t-ZrO2 (100) slab in vacuum (P42/nmc, 8 cation layers), top and bottom surfaces each with 3 additional O bonded as peroxide per 37 Å² in-plane cell, indices in the 3.6 × 3.6 × 5.2 Å basis
functional: r²SCAN+rVV10
remark: not checked against measurements; it may have no barrier to the lower form; only metastable
tensile surface stress along the 5.20 Å in-plane lattice vector (compression negative): 0.88 N/m
surface stress component perpendicular to the 5.20 Å axis (positive in tension): 0.62 N/m
shear surface stress abs(f_12) (axis 1 along the 5.20 Å lattice vector): 0.50 N/m